Within DFT-HSE06, triclinic LiSn2Cl5 (space group P1, triclinic) (under biaxial strain of +3% in the (001) plane) is found to have a calculated smallest valence-to-conduction band gap at the same k-point of 3.290 eV.
Within rVV10, triclinic C46H54Si2 (space group P-1, triclinic) (at 2 GPa) is found to have a wavenumber of the lowest-lying optical phonon at the Brillouin zone centre (negative if imaginary) of 27.13 1/cm.
Within vdW-DF2, gamma-U is found to have a DOS within ~0.2 eV of EF of 4.952 states/eV per atom and a mean Fermi velocity ⟨vF⟩ of 2.400 10⁵ m/s.
monoclinic MgFe2O3 (space group C2/m, monoclinic) was studied in PBEsol+DMFT, where its calculated band gap Eg equals 2.87 eV.
Within DFT-r2SCAN, cubic Ni2AuSn (space group F-43m, cubic) is found to have a mass per unit volume of 12.14 g cm⁻³, a mean nearest-neighbour (NN) spacing of 2.680 Å, a unit-cell edge length a of 6.188 Å and a ⟨dNN⟩ (Au site, 8-fold coordination) of 2.680 Å.
Within MACE-MPA-0 (machine-learned potential), orthorhombic ordered Sn0.5Ge2.5Pb (space group Pmm2, orthorhombic) (-2.25% axial strain in the [001] direction) is found to have a total energy per atom referenced to zero strain of 1.240 meV per atom and a stress along the uniaxial loading direction (positive for tension) of -0.591 GPa.
Cs2O8IBr (space group I-4m2) was studied in DD-r²SCANH, where its calculated band gap Eg equals 7.19 eV.
Within mBEEF, MgZn3Se4 (space group P-43m) is found to have an enthalpy of formation of -0.90 eV per atom.